Calculated properties

Task: estimate the r2SCAN (VASP) result for Be on Au's site at the coherent twin boundary on (111) in Au (gold) (space group No. 225) (remark: this method missed its lab check; a lower structure may be missing).
Answer: change in the fault energy per 1% of sites (estimated for a dilute random solution) -0.5 mJ/m²